[DFT (r2SCAN)] BaSrPb2O6 (I-42m, no. 121) (remark: doubtful: the gap is so narrow that the bands may be inverted): hole effective mass (harmonic mean over directions) = 0.655 m₀